Computed values

r2SCAN+rVV10 gives C₁₆H₁₁ClN₂O₄ (P1̄) a splitting of the top two valence bands of 0.00 eV.